Within r²SCAN, Sr₂LaPd (Cmcm) is found to have a Vzz(Sr) of -1.26 ×10²¹ V/m², an EFG asymmetry parameter η at the Sr site of 0.20, a Sr quadrupolar coupling constant CQ (absolute value) of 9.28 MHz, a highest zero-field quadrupole resonance frequency of the Sr nuclei of 1.54 MHz, a Vzz(La) of -3.47 ×10²¹ V/m² and an EFG asymmetry parameter η at the La site of 0.89.
Within r²SCAN, CaNb₂Al₄ (I4/mmm) is found to have a Nb quadrupolar coupling constant CQ (absolute value) of 14.7 MHz, a highest zero-field quadrupole resonance frequency of the Nb nuclei of 2.45 MHz, a Vzz(Al) of -3.17 ×10²¹ V/m², an EFG asymmetry parameter η at the Al site of 0.51, an Al quadrupolar coupling constant CQ (absolute value) of 11.2 MHz and a highest zero-field quadrupole resonance frequency of the Al nuclei of 3.23 MHz.
Within r²SCAN, Fe₈RuS₈ (Fm-3m) is found to have an atomic volume of 16 Å³ per atom.
Ag₂Ga₃Sn (Cmcm) was studied in r²SCAN, where its Vzz(Ag) equals -2.94 ×10²¹ V/m², its EFG asymmetry parameter η at the Ag site equals 0.42, its Vzz(Sn) equals -9.04 ×10²¹ V/m² and its EFG asymmetry parameter η at the Sn site equals 0.09.